Computed values

Si2CGe (P3m1), (11-20) surface, 8.6 Å film by DFT (PBEsol) → work function 4.51 eV